DFT results

Compound, Symmetry, Case, Functional, Ionisation energy [eV]
YMoB4, Pbam, "(010)-oriented surface, terminated by B over B and Y, from the bulk band edges", HSE06, 4.6